First-principles data

Hf2SSeTe2 in P3m1, zirconium on the hafnium site (Zr_Hf) (site 2 of 4), 1 in every 12 substituted
functional: PBE+D3(BJ)
electronic DOS in a window of about ±0.4 eV centered on the Fermi energy: 0.230 states/eV per atom

SbAsS3 in Pmn21
functional: PET-MAD-S 1.6+D3(BJ) (machine-learned potential)
volume per atom: 23.6 Å3/atom